Simulation summary

tetragonal Zr$_{2}$NbRh (P4/mmm)
functional: r2SCAN+SOC
density of states within about 0.2 eV of the Fermi energy: 0.968 states/eV per atom
average v$_{F}$: 3.539 10⁵ m/s

tetragonal TiVGe (P4/nmm), (001) facet, 14.0 Å thick
functional: r²SCAN
density of states within about 0.2 eV of the Fermi energy: 0.727 states/eV per atom
degree of spin polarisation around E$_{F}$: 33.50 %
largest atomic spin magnetic moment: 0.860 μB

Hf3RuPd2, (110) film, about 9 Å thick
functional: HSE06
density of states within about 0.2 eV of the Fermi energy: 0.485 states/eV per atom

tetragonal Cu$_{8}$P (I4/mmm), (100) facet, 7.6 Å thick
functional: HSE06
density of states within about 0.2 eV of the Fermi energy: 0.197 states/eV per atom

hexagonal ordered ScTe$_{0.5}$Se$_{0.5}$ (P-6m2)
functional: HISS
density of states within about 0.2 eV of the Fermi energy: 0.395 states/eV per atom
average v$_{F}$: 4.175 10⁵ m/s

trigonal PtB (P-3m1), (11-20) facet, 4.6 Å thick
functional: PBEsol
density of states within about 0.2 eV of the Fermi energy: 0.303 states/eV per atom

Sc3Pt2, (10-10) film, about 12 Å thick, with Pd for the outermost Pt
functional: HSE06
density of states within about 0.2 eV of the Fermi energy: 0.502 states/eV per atom

Co2PtNiAl2 (P4mm)
functional: r²SCAN
density of states within about 0.2 eV of the Fermi energy: 0.527 states/eV per atom
degree of spin polarisation around E$_{F}$: -18.34 %
largest atomic spin magnetic moment: 1.657 μB

tetragonal HfTaAg (P4/nmm), (100) facet, 13.5 Å thick
functional: r²SCAN
density of states within about 0.2 eV of the Fermi energy: 0.908 states/eV per atom

cubic ScAgZnAl (F-43m), (110) facet, 4.5 Å thick
functional: r2SCAN+SOC
density of states within about 0.2 eV of the Fermi energy: 0.905 states/eV per atom

Ca2Cu2Ga (C2/c), (100) surface, 13.7 Å film
functional: HSE06
density of states within about 0.2 eV of the Fermi energy: 0.383 states/eV per atom

trigonal SrMgZn$_{2}$Ge$_{2}$ (P-3m1)
functional: r²SCAN
density of states within about 0.2 eV of the Fermi energy: 0.118 states/eV per atom

RhCu4Al5 (P4/m)
functional: r2SCAN+rVV10
density of states within about 0.2 eV of the Fermi energy: 0.228 states/eV per atom

tetragonal Ti$_{4}$IrRh (P4/mmm), (110) facet, 8.6 Å thick
functional: PBEsol
density of states within about 0.2 eV of the Fermi energy: 1.099 states/eV per atom

tetragonal IrNi$_{4}$ (I4/m), (101) facet, 9.0 Å thick
functional: LDA
density of states within about 0.2 eV of the Fermi energy: 1.984 states/eV per atom

monoclinic TaMn$_{2}$S$_{6}$ (C2/m), isolated sheet, thickness 1 layer
functional: HSE06
density of states within about 0.2 eV of the Fermi energy: 0.206 states/eV per atom
degree of spin polarisation around E$_{F}$: 69.66 %
largest atomic spin magnetic moment: 3.518 μB